{"formula": "gas-phase dissociation Rh(MeCp)(cod)⁺ → Rh(cod) + MeCp⁺", "case": "cod: 1,5-cyclooctadiene", "xc": "ωB97M-V//ωB97X-D3(BJ)", "remark": "not checked against measurements; a ground state's spin is unsure", "reaction energy for dissociation at 0 K [eV]": 5.51}
{"formula": "amorphous Al2O3 with 7.2 OH per nm²", "case": "reaction Ru(cymene)(chd) → Ru(cymene)* + chd (Ru(cymene)(chd) = (1,3-cyclohexadiene)(p-cymene)ruthenium), 1.11 nm² cell", "xc": "ωB97M-V//r²SCAN+rVV10", "remark": "not checked against measurements; one patch of a glass that a learned potential made; the adsorbed product is no minimum; the slab has a lower form", "final-state energy with products adsorbed, relative to reactants at infinite separation [eV]": 1.44}
{"formula": "oxygen vacancy (V_O) in amorphous indium gallium zinc oxide with In:Ga:Zn = 2:3:1", "case": "Fermi level at the conduction band edge, relative to ½O2", "xc": "DD-PBE0", "remark": "a learned potential made the glass; not checked against measurements; some of its traps are shallow in r2SCAN, and may ionise in a larger cell", "std. dev. of formation energy over sites, q = 0 [eV]": 0.47}
{"formula": "dehydrated a-SiO2 (strained, exposed Si sites, 1.4 free OH nm⁻²)", "case": "O atom (bonded to C and Si, and to Si of the surface; O-C 1.43 Å, O-Si 1.85 Å, O-surface Si 1.87 Å) of intact adsorbed Si(nPr)(OMe)3, adsorption density 0.69 nm⁻²", "xc": "r²SCAN ΔSCF on r²SCAN+rVV10 geometries", "remark": "not checked against measurements; one small patch, and a learned potential made the glass; the surface is metastable, as it has a lower form", "core-level O 1s binding-energy shift (relative to O bonded to C and Si in gaseous Si(nPr)(OMe)3) [eV]": 1.23, "initial-state part of the O 1s shift (relative to O bonded to C and Si in gaseous Si(nPr)(OMe)3) [eV]": 2.25, "final-state (screening) part of the O 1s shift (relative to O bonded to C and Si in gaseous Si(nPr)(OMe)3) [eV]": -1.02}
{"formula": "polar orthorhombic (Pca21) HfO2 with Ce on 6.25% of the cation sites", "case": "single-domain (111) epitaxial film at -1% in-plane biaxial strain, single Hf30Ce2O64 SQS, 1 ∥ long axis, 3 ∥ polarization defined relative to the fluorite phase", "xc": "r²SCAN+rVV10", "remark": "not checked against measurements", "piezoelectric stress coefficient e33 [C m⁻²]": -1.58, "piezoelectric stress coefficient e31 [C m⁻²]": -1.34, "piezoelectric stress coefficient e32 [C m⁻²]": -1.45, "piezoelectric stress coefficient e15 [C m⁻²]": -0.14, "piezoelectric stress coefficient e24 [C m⁻²]": 0.67}
{"formula": "bare C54 TiSi2(001) surface", "case": "tetrakis(dimethylamido)hafnium adsorbed on a full inhibitor layer of trimethoxy(propyl)silane (bound by Si(nPr)(OMe)3 → SiC5H13O2* + CH3O*; 1.3 per nm²), less one molecule per cell,, 1.57 nm² periodic slab, gas held at 10 Pa", "xc": "transition-state theory on optB88-vdW//r²SCAN+rVV10", "remark": "not checked against measurements; the slab has a lower form; with estimated vibrations", "log10 θ_eq of the intact molecule at 250 °C, neglecting reactions": 0.0}
{"formula": "the product complex of the gas-phase protolysis MoF5 + HCl → MoClF4 + HF", "case": "doublet", "xc": "ωB97X-D3(BJ)", "relative entropy at 298 K and 1 bar (vs. separated reactants) [J/(mol K)]": -132.8, "Σq_Hirshfeld (atoms of reactant 1) [e]": 0.00, "net spin population on the first reactant fragment": 0.93}
{"formula": "TiF(OH)2 → TiF(OH) + OH (gas phase)", "xc": "B2GP-PLYP-D3(BJ)//ωB97X-D3(BJ)", "remark": "not checked against measurements", "dissociation energy at 0 K [eV]": 5.13}
{"formula": "gaseous MoCpBr", "case": "name: bromo(cyclopentadienyl)molybdenum", "xc": "ωB97M-V without VV10//ωB97X-D3(BJ)", "permanent dipole moment (PDM) [D]": 3.53}
{"formula": "Si2* dissociation into 2 Si* on the Al/Co-terminated CoAl(110) surface", "xc": "harmonic transition-state theory on optB88-vdW//rev-vdW-DF2", "remark": "the same calculation in rev-vdW-DF2 missed its lab check on barriers", "log10 of the forward rate coefficient in s⁻¹ at 200 °C": 8.0, "log10 of the forward rate coefficient in s⁻¹ at 300 °C": 8.8, "log10 of the forward rate coefficient in s⁻¹ at 400 °C": 9.4, "log10 of the reverse rate constant in s⁻¹ at 300 °C, per site at unit coverages": 7.5}
{"formula": "conversion of adsorbed MoO2Br2 and adsorbed hydrogen into adsorbed MoO2Br and adsorbed HBr on Mo(111)", "xc": "rev-vdW-DF2", "remark": "this method missed its lab check; probably too high; no saddle, and the path may rise further", "barrier along the proposed path, relative to the separately adsorbed reactants [eV]": 2.31}
{"formula": "vacuum-separated ZrO2 (001) slab containing 6 cation planes and constructed from the tetragonal structure (space group P42/nmc)", "case": "2 adsorbed H2O per face per 26 Å² surface unit cell, indices based on a 3.6 × 3.6 × 5.2 Å unit cell", "xc": "r²SCAN+rVV10", "remark": "not checked against measurements; the film left that phase as it relaxed, and what it became depends on the search", "half the slab's total excess 2D stress along the 5.08 Å lattice vector (tensile positive) [N/m]": -5.48, "excess in-plane normal force per unit width per face perpendicular to the 5.08 Å cell edge (positive in tension) [N/m]": -5.48, "excess shear stress abs(σ_12) per slab surface (axis 1 along the 5.08 Å lattice vector) [N/m]": 0.84}
{"formula": "non-crystalline InGaZnO4", "case": "H atom (of a hydroxyl; nearest O at 0.984 and 1.71 Å; its O has Ga at 1.96 Å (which has 4 O), Zn at 2.16 Å (4 O), Ga at 2.17 Å (5 O)) at interstitial H (charge -1; as a hydroxyl; nearest metals Zn at 2.3 Å, Ga at 2.3 Å, Ga at 2.5 Å, Ga at 2.6 Å and Zn at 2.9 Å)", "xc": "HSE06 on r²SCAN geometries", "remark": "such values missed their lab check, which had only other elements; a learned potential made the glass; it may ionize in a larger cell; metals trap two of the electrons, and in HSE06 such forms are almost never as stable as charge +1", "C_Q (e²qQ/h) of ²H [MHz]": 0.236, "quadrupolar asymmetry parameter η_Q": 0.02}
{"formula": "bixbyite In2O3", "sg": "Ia-3", "case": "sulfur replacing oxygen (S_O), overall spin moment 0 μB when the defect charge is +2, 1 μB when it is +1", "xc": "HISS", "remark": "one charge is never the lowest (negative U)", "configuration coordinate displacement ΔQ for the +2/+1 transition [amu^½ Å]": 5.01, "maximum ionic displacement between the +2 and +1 charge states [angstrom]": 0.46}
{"formula": "Ru", "sg": "P63/mmc", "case": "Mo replacing Ru at the peak of the γ-surface path for a 1/3[-12-10] displacement on (10-10)", "xc": "RPBE on r²SCAN geometries", "remark": "not checked against measurements; the reference site may not be converged", "E_seg at the site nearest the fault plane, negative for binding [eV]": -0.213}
{"formula": "wurtzite GaN", "sg": "P63mc", "case": "interstitial Zn, with the pure elements as reservoirs", "xc": "r²SCAN with HSE06 band edges", "remark": "a lower state may be missing; not checked against measurements", "midgap formation energy [eV]": 4.21, "lowest-formation-energy charge state at midgap [e]": 2}